According to rev-vdW-DF2, SrPbPI in R3m has a lattice constant a of 4.331 Å, a lattice constant c of 24.44 Å, a density of 5.680 g/cm³, a mean distance to the nearest neighbour of 3.022 Å and a mean spacing of the layers of 8.146 Å. At the PBEsol level, a substitutional phosphorus impurity at the silicon site (site 4 of 6) in ordered Sn₀.₄Si₀.₆ in R3m (5.56% P doping) shows a lattice constant a of 4.129 Å, a lattice constant c of 51.12 Å, a mean distance from the doped site to its 4 nearest neighbours of 2.509 Å and a change in volume per atom of -0.340 %.